With r2SCAN, we obtain for Mo diffusion by exchange with a vacancy in RhSi (rhodium silicide) (Pnma, No. 62) (Rh sublattice, paired with V_Rh, lattice parameters b < a < c) (remark: not checked against measurements; an upper bound; activation energies built on it missed their lab check) a migration barrier (along [010]) of 2.85 eV, a upper bound on the migration barrier (within the (001) plane) of 3.02 eV, a upper bound on the migration barrier (in all three dimensions) of 3.72 eV and a top of the highest hop in which the guest moves (above the lowest guest-vacancy pair) of 2.65 eV.

Calculations on the reaction O-B(OEt)2* + H2O → O-B(OH)(OEt)* + EtOH (co-reactant's ligand exchange; following O-H* + B(OEt)3 → O-B(OEt)2* + EtOH; the grafted B is bonded to one O of the surface) on (101) surface of α-cristobalite SiO₂ with 4.9 Q³ silanols per nm² (1.63 nm² surface cell) with transition-state theory on HSE06-D3(BJ)//r2SCAN+rVV10 with a ωB97M-V cluster correction (remark: r2SCAN+rVV10 missed its lab check on barriers; the products lie above the transition state) yield a log10 of the rate of crossing the barrier in s⁻¹ (from the gas at 1 Torr, per free site, 100 °C) of -1.4, a log10 of the rate of crossing the barrier in s⁻¹ (from the gas at 1 Torr, per free site, 200 °C) of -1.0, a log10 of the rate of crossing the barrier in s⁻¹ (from the gas at 1 Torr, per free site, 300 °C) of -0.7, a log10 of the rate of crossing the barrier in s⁻¹ (from the gas at 1 Torr, per free site, 400 °C) of -0.5, a log10 of the rate constant of crossing the barrier in s⁻¹ (from the adsorbed state, 100 °C) of 1.3 and a log10 of the rate constant of crossing the barrier in s⁻¹ (from the adsorbed state, 200 °C) of 3.5.

With PBEsol ΔSCF on r2SCAN geometries, we obtain for Rh on C's site in C (Fd-3m) (charge -1, atom: Rh with 10 C at 1.82 to 2.56 Å, part of the defect) (remark: such values missed their lab check, which had only other elements; the ground state's spin is unsure; one k-point can split like atoms by about 0.3 eV) a core-level Rh 3d binding-energy shift (relative to Rh on C's site at charge +1) of -3.64 eV.

Calculations on antipolar orthorhombic (Pbca) Hf0.5Zr0.5O2 with Sr on 3.12% of the cation sites and compensating vacancies on 1.56% of the O sites (clamped to the polar phase's (111) plane at -3% biaxial strain, in its own lowest orientation, one quasi-random Zr16Hf15SrO63 cell) with r2SCAN (remark: not checked against measurements) yield a shortest edge of the pseudocubic cell of 4.987 Å, a middle edge of the pseudocubic cell of 5.061 Å and a longest edge of the pseudocubic cell of 5.205 Å.

With TASK, we obtain for a silicon vacancy (V_Si) in the vicinity of the Si(111)-SiO₂ interface (site with 4 bonded Si neighbours, 7.8 Å into Si from interface 2) (remark: one site in one model; one charge is only metastable; the same calculation in HSE06 missed its lab check) a transition level above valence band of Si (+2/+1) of -0.39 eV.

With ωB97M-V//r2SCAN+rVV10, we obtain for the reaction As4(g) → As4* (adsorption of a growth species) on clean GaAs(111)A-(2×2) surface (surface cell area 1.66 nm²) (remark: not checked against measurements) an adsorption energy (negative if bound) of -0.72 eV.

Calculations on the gas-phase ligand exchange ZrF4 + SiH2I2 → ZrF3I + SiH2FI with transition-state theory with Eckart tunneling on PBE0-D3(BJ)//ωB97X-D3(BJ) (remark: not checked against measurements) yield a log10 of the rate constant in cm³ molecule⁻¹ s⁻¹ (100 °C, high-pressure limit) of -20.1, a log10 of the rate constant in cm³ molecule⁻¹ s⁻¹ (200 °C, high-pressure limit) of -18.9, a log10 of the rate constant in cm³ molecule⁻¹ s⁻¹ (300 °C, high-pressure limit) of -18.1 and a log10 of the rate constant in cm³ molecule⁻¹ s⁻¹ (400 °C, high-pressure limit) of -17.6.

With rev-vdW-DF2, we obtain for the band of the C-H stretch of CH3 bonded to N (the higher in wavenumber of 2 such; one mode per cell) at the reacting site after the step Ge-H* + Hf(NEtMe)4 → Ge-NEtMe* + HfH(NEtMe)3 on Ge(100)-(2×1)-H phase with all dimers doubly occupied as H–Ge–Ge–H (1.3 nm² supercell) (remark: not checked against measurements; the product may have lower forms) an infrared intensity (per cell, field normal to the surface) of 23 km/mol.